Calculated properties

DFT-r2SCAN run on BaAgO2 in P4/mmm finished: magnetic moment per atom = 0.00 μB per atom
r2SCAN+rVV10 run on RbSnF3 in R3m finished: magnetic moment per atom = 0.00 μB per atom
DFT-r2SCAN run on SrHg2Sn2 in I4/mmm finished: magnetic moment per atom = 0.00 μB per atom
DFT-r2SCAN run on NaN3 in R-3m finished: magnetic moment per atom = 0.00 μB per atom